Task: estimate the r2SCAN+rVV10 result for a wurtzite-type AlN(0001) capacitor with O-terminated RuO₂(101) electrodes at zero bias (8 cation planes thick, rutile RuO2 strained to fit the film, single domain, polarized from bottom to top, with one N moved from the film's outermost layer into the electrode at the bottom interface, one per 50 Å², neutral cell, planes counted from the interface that the polarization points away from) (remark: not checked against measurements; an electrode reconstructed; the vacancy moved or changed its form; the defect may be spread over several sites).
Answer: out-of-plane polar cation–anion displacement δ_z in cation plane 7 0.56 Å and out-of-plane polar cation–anion displacement δ_z in cation plane 8 0.56 Å

Task: estimate the HSE06-D3//r2SCAN+rVV10 result for trisilylamine adsorbed on bare β-Si3N4(0001) (coverage 0.67 per nm², intact) (remark: not checked against measurements; the surface is metastable, as it has a lower form; at best metastable, as a reacted form is lower in r2SCAN+rVV10).
Answer: binding energy to the surface (negative if bound) -2.94 eV

Q: What does r2SCAN molecular dynamics give for the recoil ejection of Zn from the surface of amorphous InGaZnO₄ bearing OH, in a rearranged configuration (kick along the outward normal to the Zn atom, which has 4 Zn-O bonds to the surface and lies 1.66 Å below the highest atom, 1.16 nm² cell at 0 K, one trajectory after a recoil of 14.99 eV, the departing fragment being the kicked atoms with any ligands that hung on them, less any that have broken away) (remark: a learned potential made the glass)?
A: The spin moment integrated in the departing fragment's atomic spheres at 70.69 fs is 0.17 Bohr magnetons, the spin moment integrated in the departing fragment's atomic spheres at 90.19 fs is 0.08 Bohr magnetons, the spin moment integrated in the departing fragment's atomic spheres at 111.19 fs is 0.02 Bohr magnetons and the spin moment integrated in the departing fragment's atomic spheres at 154.89 fs is 0.01 Bohr magnetons.

Q: What does RPBE on r2SCAN geometries give for vacancy-mediated migration of Be in hexagonal Ti₃SiC₂ [P6₃/mmc] (replacing silicon, with a silicon-site vacancy as its partner) (remark: not checked against measurements)?
A: The vacancy–solute binding energy, positive for attraction is -0.01 eV.